Simulation summary

* SiPN<sub>3</sub> [Cc]: r2SCAN rms displacement at 298 K (Si, a) 0.054 Å, rms displacement at 298 K (Si, b) 0.055 Å, rms displacement at 298 K (Si, c) 0.051 Å, rms displacement at 298 K (P, a) 0.052 Å, rms displacement at 298 K (P, b) 0.053 Å, rms displacement at 298 K (P, c) 0.050 Å
* Ho2O2(SO4) [C2/c]: r2SCAN rms displacement at 298 K (O, a) 0.093 Å, rms displacement at 298 K (O, b) 0.085 Å, rms displacement at 298 K (O, c) 0.084 Å
* Pd<sub>9</sub>Mn<sub>7</sub> [I4/mmm]: r2SCAN rms displacement at 298 K (Mn, c) 0.076 Å, rms displacement at 298 K (Mn, perpendicular to c) 0.079 Å, rms displacement at 298 K (Pd, c) 0.078 Å, rms displacement at 298 K (Pd, perpendicular to c) 0.072 Å
* MnZnP<sub>2</sub>O<sub>7</sub> [P2<sub>1</sub>/c]: r2SCAN+U rms displacement at 298 K (Zn, a) 0.078 Å, rms displacement at 298 K (Zn, b) 0.074 Å, rms displacement at 298 K (Zn, c) 0.093 Å, rms displacement at 298 K (Mn, a) 0.081 Å, rms displacement at 298 K (Mn, b) 0.075 Å, rms displacement at 298 K (Mn, c) 0.093 Å
* GdSeO<sub>3</sub>Cl [Pnma]: r2SCAN rms displacement at 298 K (Cl, a) 0.135 Å, rms displacement at 298 K (Cl, b) 0.209 Å, rms displacement at 298 K (Cl, c) 0.126 Å, rms displacement at 298 K (O, a) 0.145 Å, rms displacement at 298 K (O, b) 0.117 Å, rms displacement at 298 K (O, c) 0.132 Å
* AlSr<sub>2</sub>O<sub>4</sub> [I4/mmm]: r2SCAN rms displacement at 298 K (Sr, c) 0.068 Å, rms displacement at 298 K (Sr, perpendicular to c) 0.078 Å, rms displacement at 298 K (Al, c) 0.072 Å, rms displacement at 298 K (Al, perpendicular to c) 0.062 Å, rms displacement at 298 K (O, c) 0.080 Å, rms displacement at 298 K (O, perpendicular to c) 0.085 Å
* La3FeInS7 [P63]: r2SCAN rms displacement at 298 K (S, c) 0.105 Å, rms displacement at 298 K (S, perpendicular to c) 0.102 Å
* ZnBa<sub>2</sub>Si<sub>2</sub>O<sub>7</sub> [C2/c]: r2SCAN rms displacement at 298 K (Ba, a) 0.089 Å, rms displacement at 298 K (Ba, b) 0.085 Å, rms displacement at 298 K (Ba, c) 0.087 Å, rms displacement at 298 K (Zn, a) 0.082 Å, rms displacement at 298 K (Zn, b) 0.093 Å, rms displacement at 298 K (Zn, c) 0.077 Å
* IrZnSbO<sub>6</sub> [P4<sub>2</sub>nm]: r2SCAN rms displacement at 298 K (Zn, c) 0.060 Å, rms displacement at 298 K (Zn, perpendicular to c) 0.076 Å, rms displacement at 298 K (Ir, c) 0.044 Å, rms displacement at 298 K (Ir, perpendicular to c) 0.049 Å, rms displacement at 298 K (Sb, c) 0.048 Å, rms displacement at 298 K (Sb, perpendicular to c) 0.054 Å
* IrMgAgF<sub>6</sub> [P-31c]: r2SCAN rms displacement at 298 K (F, c) 0.151 Å, rms displacement at 298 K (F, perpendicular to c) 0.127 Å
* Cu<sub>3</sub>AsSe<sub>2</sub>S<sub>2</sub> [C2]: r2SCAN rms displacement at 298 K (Cu, a) 0.124 Å, rms displacement at 298 K (Cu, b) 0.125 Å, rms displacement at 298 K (Cu, c) 0.124 Å, rms displacement at 298 K (As, a) 0.090 Å, rms displacement at 298 K (As, b) 0.090 Å, rms displacement at 298 K (As, c) 0.090 Å
* CrB-type YGe [Cmcm]: r2SCAN rms displacement at 298 K (Y, a) 0.073 Å, rms displacement at 298 K (Y, b) 0.073 Å, rms displacement at 298 K (Y, c) 0.076 Å, rms displacement at 298 K (Ge, a) 0.076 Å, rms displacement at 298 K (Ge, b) 0.086 Å, rms displacement at 298 K (Ge, c) 0.081 Å
* In<sub>4</sub>CaSrO<sub>8</sub> [R3m]: r2SCAN rms displacement at 298 K (Sr, c) 0.088 Å, rms displacement at 298 K (Sr, perpendicular to c) 0.088 Å, rms displacement at 298 K (Ca, c) 0.074 Å, rms displacement at 298 K (Ca, perpendicular to c) 0.091 Å, rms displacement at 298 K (In, c) 0.084 Å, rms displacement at 298 K (In, perpendicular to c) 0.075 Å
* Ca2Mg2CuP3 [P63/mmc]: r2SCAN rms displacement at 298 K (Ca, c) 0.088 Å, rms displacement at 298 K (Ca, perpendicular to c) 0.092 Å, rms displacement at 298 K (Mg, c) 0.091 Å, rms displacement at 298 K (Mg, perpendicular to c) 0.088 Å, rms displacement at 298 K (Cu, c) 0.103 Å, rms displacement at 298 K (Cu, perpendicular to c) 0.092 Å
* La<sub>2</sub>TeI<sub>2</sub> [R-3m]: r2SCAN+rVV10 rms displacement at 298 K (La, c) 0.125 Å, rms displacement at 298 K (La, perpendicular to c) 0.129 Å, rms displacement at 298 K (Te, c) 0.130 Å, rms displacement at 298 K (Te, perpendicular to c) 0.118 Å, rms displacement at 298 K (I, c) 0.128 Å, rms displacement at 298 K (I, perpendicular to c) 0.143 Å
* CuZrF<sub>6</sub>·4H<sub>2</sub>O [P2<sub>1</sub>/c]: r2SCAN+rVV10 rms displacement at 298 K (Cu, a) 0.125 Å, rms displacement at 298 K (Cu, b) 0.113 Å, rms displacement at 298 K (Cu, c) 0.109 Å, rms displacement at 298 K (Zr, a) 0.121 Å, rms displacement at 298 K (Zr, b) 0.102 Å, rms displacement at 298 K (Zr, c) 0.100 Å
* triclinic AlTiO3 [P1, no. 1]: r2SCAN+U rms displacement at 298 K (O, a) 0.063 Å, rms displacement at 298 K (O, b) 0.064 Å, rms displacement at 298 K (O, c) 0.066 Å
* Ho<sub>2</sub>SiO<sub>4</sub>S [Pbcm]: r2SCAN rms displacement at 298 K (O, a) 0.074 Å, rms displacement at 298 K (O, b) 0.075 Å, rms displacement at 298 K (O, c) 0.075 Å, rms displacement at 298 K (S, a) 0.090 Å, rms displacement at 298 K (S, b) 0.100 Å, rms displacement at 298 K (S, c) 0.077 Å
* YCoAl2 [Cmcm]: r2SCAN rms displacement at 298 K (Al, a) 0.077 Å, rms displacement at 298 K (Al, b) 0.093 Å, rms displacement at 298 K (Al, c) 0.074 Å
* BaPb2(CO3)2F2 [R-3m]: r2SCAN+rVV10 rms displacement at 298 K (O, c) 0.141 Å, rms displacement at 298 K (O, perpendicular to c) 0.096 Å, rms displacement at 298 K (F, c) 0.100 Å, rms displacement at 298 K (F, perpendicular to c) 0.170 Å
* Ga<sub>2</sub>MgTeO<sub>6</sub> [C2/c]: r2SCAN rms displacement at 298 K (Te, a) 0.072 Å, rms displacement at 298 K (Te, b) 0.064 Å, rms displacement at 298 K (Te, c) 0.069 Å, rms displacement at 298 K (O, a) 0.090 Å, rms displacement at 298 K (O, b) 0.087 Å, rms displacement at 298 K (O, c) 0.082 Å
* NaCrGe2O6 [C2/c]: r2SCAN+U rms displacement at 298 K (Ge, a) 0.062 Å, rms displacement at 298 K (Ge, b) 0.067 Å, rms displacement at 298 K (Ge, c) 0.067 Å, rms displacement at 298 K (O, a) 0.081 Å, rms displacement at 298 K (O, b) 0.091 Å, rms displacement at 298 K (O, c) 0.087 Å
* Ca4Ta2O9 [P21/c]: r2SCAN rms displacement at 298 K (Ca, a) 0.085 Å, rms displacement at 298 K (Ca, b) 0.082 Å, rms displacement at 298 K (Ca, c) 0.088 Å, rms displacement at 298 K (Ta, a) 0.058 Å, rms displacement at 298 K (Ta, b) 0.058 Å, rms displacement at 298 K (Ta, c) 0.058 Å
* Cu<sub>4</sub>(NH<sub>3</sub>)(CN<sub>2</sub>)<sub>2</sub> [P6<sub>3</sub>mc]: r2SCAN rms displacement at 298 K (Cu, c) 0.123 Å, rms displacement at 298 K (Cu, perpendicular to c) 0.139 Å, rms displacement at 298 K (C, c) 0.097 Å, rms displacement at 298 K (C, perpendicular to c) 0.122 Å, rms displacement at 298 K (N, c) 0.101 Å, rms displacement at 298 K (N, perpendicular to c) 0.145 Å
* Cu<sub>2</sub>AgPS<sub>4</sub> [I-42m]: r2SCAN rms displacement at 298 K (S, c) 0.110 Å, rms displacement at 298 K (S, perpendicular to c) 0.100 Å
* Cd<sub>2</sub>Na<sub>14</sub>O<sub>9</sub> [P-3]: r2SCAN rms displacement at 298 K (Na, c) 0.114 Å, rms displacement at 298 K (Na, perpendicular to c) 0.115 Å, rms displacement at 298 K (Cd, c) 0.095 Å, rms displacement at 298 K (Cd, perpendicular to c) 0.089 Å, rms displacement at 298 K (O, c) 0.097 Å, rms displacement at 298 K (O, perpendicular to c) 0.099 Å
* scacchite (MnCl<sub>2</sub>) [R-3m]: r2SCAN+U+rVV10 rms displacement at 298 K (Mn, c) 0.165 Å, rms displacement at 298 K (Mn, perpendicular to c) 0.110 Å, rms displacement at 298 K (Cl, c) 0.134 Å, rms displacement at 298 K (Cl, perpendicular to c) 0.121 Å
* ScSnTaO6 [P42nm]: r2SCAN rms displacement at 298 K (Sc, c) 0.057 Å, rms displacement at 298 K (Sc, perpendicular to c) 0.071 Å, rms displacement at 298 K (Sn, c) 0.050 Å, rms displacement at 298 K (Sn, perpendicular to c) 0.060 Å, rms displacement at 298 K (Ta, c) 0.050 Å, rms displacement at 298 K (Ta, perpendicular to c) 0.060 Å
* Zn<sub>2</sub>Ba<sub>2</sub>O<sub>2</sub>TeSe [P3m1]: r2SCAN rms displacement at 298 K (Te, c) 0.099 Å, rms displacement at 298 K (Te, perpendicular to c) 0.101 Å, rms displacement at 298 K (Se, c) 0.098 Å, rms displacement at 298 K (Se, perpendicular to c) 0.098 Å
* BaPdSn3 [I4mm]: r2SCAN rms displacement at 298 K (Ba, c) 0.107 Å, rms displacement at 298 K (Ba, perpendicular to c) 0.106 Å, rms displacement at 298 K (Pd, c) 0.094 Å, rms displacement at 298 K (Pd, perpendicular to c) 0.099 Å, rms displacement at 298 K (Sn, c) 0.098 Å, rms displacement at 298 K (Sn, perpendicular to c) 0.102 Å
* Ca(SCN)2·4H2O [P3221]: r2SCAN+rVV10 rms displacement at 298 K (N, c) 0.165 Å, rms displacement at 298 K (N, perpendicular to c) 0.190 Å, rms displacement at 298 K (H, c) 0.229 Å, rms displacement at 298 K (H, perpendicular to c) 0.208 Å, rms displacement at 298 K (S, c) 0.165 Å, rms displacement at 298 K (S, perpendicular to c) 0.154 Å
* Cu<sub>2</sub>Nd<sub>4</sub>O<sub>7</sub> [C2/m]: r2SCAN rms displacement at 298 K (O, a) 0.094 Å, rms displacement at 298 K (O, b) 0.087 Å, rms displacement at 298 K (O, c) 0.092 Å